formula & method & remark & result \\
\hline
Fm-3m BaO(100) on P213 FeSi(100) & r2SCAN+rVV10 with HSE06 band edges & - & VBM of BaO relative to FeSi -1.78 eV; CBM of BaO relative to FeSi -0.00931 eV \\
AlF$_3$(0001)/rhombohedral MoS$_2$(0001) heterojunction & r2SCAN+rVV10 with HSE06 band edges & - & VBM of AlF$_3$ relative to MoS$_2$ -8.76 eV; CBM of AlF$_3$ relative to MoS$_2$ 0.575 eV \\
CaMg$_2$Sb$_2$(0001)/Ga$_2$AsP(100) [zincblende (110)] heterojunction & r2SCAN+rVV10 with HSE06 band edges & - & VBM of CaMg$_2$Sb$_2$ relative to Ga$_2$AsP 0.605 eV; CBM of CaMg$_2$Sb$_2$ relative to Ga$_2$AsP 0.0198 eV \\
R-3m NaYS2(0001) on F-43m GaAs(111)A, fit 3 & r2SCAN+rVV10 with HSE06 band edges & - & VBM of NaYS$_2$ relative to GaAs -2.08 eV; CBM of NaYS$_2$ relative to GaAs -0.202 eV \\
ScF$_3$(110)/SnO$_2$(100) heterojunction & r2SCAN+rVV10 with HSE06 band edges & - & VBM of ScF$_3$ relative to SnO$_2$ -2.35 eV; CBM of ScF$_3$ relative to SnO$_2$ 3.59 eV \\
hexagonal MoTe$_2$(0001)/Rb$_2$PbCl$_6$(111) heterojunction & r2SCAN+rVV10 with HSE06 band edges & - & VBM of MoTe$_2$ relative to Rb$_2$PbCl$_6$ 1.80 eV; CBM of MoTe$_2$ relative to Rb$_2$PbCl$_6$ 0.732 eV \\
Ca$_2$Sn(100)/BaHCl(001) heterojunction & r2SCAN+rVV10 with HSE06 band edges & - & VBM of Ca$_2$Sn relative to BaHCl 4.22 eV; CBM of Ca$_2$Sn relative to BaHCl 0.161 eV \\
P42/nmc HfO2(001) on C2/m MgV2O6(001), fit 3 & r2SCAN+rVV10 with HSE06 band edges & - & VBM of HfO$_2$ relative to MgV$_2$O$_6$ 0.000367 eV; CBM of HfO$_2$ relative to MgV$_2$O$_6$ 2.32 eV \\
Ag$_2$BaS$_2$(0001)/MgTiO$_3$(0001) heterojunction & r2SCAN+rVV10 with HSE06 band edges & - & VBM of Ag$_2$BaS$_2$ relative to MgTiO$_3$ 1.53 eV; CBM of Ag$_2$BaS$_2$ relative to MgTiO$_3$ -1.75 eV \\
AlSb(110)/GdGaO$_3$(100) heterojunction & r2SCAN+rVV10 with HSE06 band edges & 4f levels left out & VBM of AlSb relative to GdGaO$_3$ 3.19 eV; CBM of AlSb relative to GdGaO$_3$ -1.08 eV \\
MgF$_2$(100)/NaF(100) heterojunction & r2SCAN+rVV10 with HSE06 band edges & - & VBM of MgF$_2$ relative to NaF -1.42 eV; CBM of MgF$_2$ relative to NaF -0.628 eV \\
R-3m CdCN2(11-20) on Pmc21 AlInN2(100) [wurtzite (11-20)] & r2SCAN+rVV10 with HSE06 band edges & - & VBM of CdCN$_2$ relative to AlInN$_2$ -0.789 eV; CBM of CdCN$_2$ relative to AlInN$_2$ 0.293 eV \\
Fm-3m MgO(100) on Pnnm FeAs2(101) & r2SCAN+rVV10 with HSE06 band edges & - & VBM of MgO relative to FeAs$_2$ -2.30 eV; CBM of MgO relative to FeAs$_2$ 3.07 eV \\
CdSiAs$_2$(110)/CdTe(110) heterojunction & r2SCAN+rVV10 with HSE06 band edges & - & VBM of CdSiAs$_2$ relative to CdTe 0.244 eV; CBM of CdSiAs$_2$ relative to CdTe 0.406 eV \\
trigonal Pr$_2$O$_3$(0001)/cubic ZnS(111)A heterojunction & r2SCAN+rVV10 with HSE06 band edges & 4f levels left out & VBM of Pr$_2$O$_3$ relative to ZnS -1.63 eV; CBM of Pr$_2$O$_3$ relative to ZnS 0.159 eV \\
CuAlSe$_2$(110)/NaCl(110) heterojunction & r2SCAN+rVV10 with HSE06 band edges & - & VBM of CuAlSe$_2$ relative to NaCl 3.56 eV; CBM of CuAlSe$_2$ relative to NaCl -0.812 eV \\
P3121 Se(10-10) on C2/m MnPS3(001) & r2SCAN+rVV10 with HSE06 band edges & - & VBM of Se relative to MnPS$_3$ 1.29 eV; CBM of Se relative to MnPS$_3$ -0.120 eV \\
TiNb$_3$O$_6$(10$\bar{1}$1)/AlSb(110) heterojunction & r2SCAN+rVV10 with HSE06 band edges & - & VBM of TiNb$_3$O$_6$ relative to AlSb -0.580 eV; CBM of TiNb$_3$O$_6$ relative to AlSb -0.786 eV \\
FeAs$_2$(101)/Ba$_2$MgWO$_6$(100) heterojunction & r2SCAN+rVV10 with HSE06 band edges & - & VBM of FeAs$_2$ relative to Ba$_2$MgWO$_6$ 2.75 eV; CBM of FeAs$_2$ relative to Ba$_2$MgWO$_6$ -0.217 eV \\
K$_2$Se(111)/trigonal La$_2$O$_3$(0001) heterojunction & r2SCAN+rVV10 with HSE06 band edges & - & VBM of K$_2$Se relative to La$_2$O$_3$ 1.90 eV; CBM of K$_2$Se relative to La$_2$O$_3$ -0.416 eV \\
RbLaSe$_2$(0001)/hexagonal BN(0001) heterojunction & r2SCAN+rVV10 with HSE06 band edges & - & VBM of RbLaSe$_2$ relative to BN 4.22 eV; CBM of RbLaSe$_2$ relative to BN 1.57 eV \\
Sr$_2$Si(100)/YN(100) heterojunction & r2SCAN+rVV10 with HSE06 band edges & - & VBM of Sr$_2$Si relative to YN 1.48 eV; CBM of Sr$_2$Si relative to YN 1.21 eV \\
C2/c NdNbO4(010) on Fd-3m Si(110), fit 3 & r2SCAN+rVV10 with HSE06 band edges & 4f levels left out & VBM of NdNbO$_4$ relative to Si -3.92 eV; CBM of NdNbO$_4$ relative to Si 0.150 eV \\
MgTe(10$\bar{1}$0)/WSe$_2$(0001) heterojunction & r2SCAN+rVV10 with HSE06 band edges & - & VBM of MgTe relative to WSe$_2$ -0.804 eV; CBM of MgTe relative to WSe$_2$ 0.894 eV \\
Sr$_2$Ta$_2$O$_7$(010)/Rb$_2$PbCl$_6$(110) heterojunction & r2SCAN+rVV10 with HSE06 band edges & - & VBM of Sr$_2$Ta$_2$O$_7$ relative to Rb$_2$PbCl$_6$ 1.11 eV; CBM of Sr$_2$Ta$_2$O$_7$ relative to Rb$_2$PbCl$_6$ 3.19 eV \\
Si$_2$N$_2$O(110)/Bi$_2$Se$_3$(0001) heterojunction & r2SCAN+rVV10 with HSE06 band edges & - & VBM of Si$_2$N$_2$O relative to Bi$_2$Se$_3$ -0.625 eV; CBM of Si$_2$N$_2$O relative to Bi$_2$Se$_3$ 5.80 eV \\
HfO$_2$(010) [Pbca]/Y$_2$MoO$_6$(010) heterojunction & r2SCAN+rVV10 with HSE06 band edges & - & VBM of HfO$_2$ relative to Y$_2$MoO$_6$ -0.589 eV; CBM of HfO$_2$ relative to Y$_2$MoO$_6$ 2.09 eV \\
InSe(0001) [P6$_3$/mmc]/Si(110) heterojunction, coincidence cell 3 & r2SCAN+rVV10 with HSE06 band edges & - & VBM of InSe relative to Si 0.235 eV; CBM of InSe relative to Si 0.241 eV \\
SiGe(110)/RbCl(100) heterojunction, coincidence cell 4 & r2SCAN+rVV10 with HSE06 band edges & - & VBM of SiGe relative to RbCl 2.29 eV; CBM of SiGe relative to RbCl -3.00 eV \\
SnSb$_2$Te$_4$(0001)/MoSe$_2$(0001) heterojunction & r2SCAN+rVV10 with HSE06 band edges & - & VBM of SnSb$_2$Te$_4$ relative to MoSe$_2$ 0.497 eV; CBM of SnSb$_2$Te$_4$ relative to MoSe$_2$ -0.686 eV \\
P6₃/mmc BaNiO₃(112̄0)/I4/mmm Ba₂HfS₄(001) interface & r2SCAN+rVV10 with HSE06 band edges & - & VBM of BaNiO$_3$ relative to Ba$_2$HfS$_4$ -2.16 eV; CBM of BaNiO$_3$ relative to Ba$_2$HfS$_4$ -0.585 eV \\
RbLuSe$_2$(0001)/Mg$_3$BN$_3$(10$\bar{1}$0) heterojunction & r2SCAN+rVV10 with HSE06 band edges & - & VBM of RbLuSe$_2$ relative to Mg$_3$BN$_3$ 2.33 eV; CBM of RbLuSe$_2$ relative to Mg$_3$BN$_3$ 2.41 eV \\